{"compound": "CeZrO₂S₂", "space_group": "R3m, No. 160", "system": "2D slab, 1L", "method": "PBE+D3(BJ)", "computed smallest direct gap [eV]": 1.060}
{"compound": "GaBAsSb", "space_group": "R3m, No. 160", "method": "HSE06@PBE", "computed smallest direct gap [eV]": 1.480}
{"compound": "antimony selenide", "space_group": "Pnma, No. 62", "method": "PBE+D3(BJ)", "computed smallest direct gap [eV]": 0.822, "experiment": "smallest direct gap = 1.17 eV (orthorhombic, 298 K)"}
{"compound": "ilmenite sodium antimonate", "system": "(10-11) surface plane, 9.0 Å thick film", "method": "PBE0@PBE", "computed smallest direct gap [eV]": 4.284, "experiment": "bulk NaSbO3 (ilmenite, R-3): band gap = 3.6 eV"}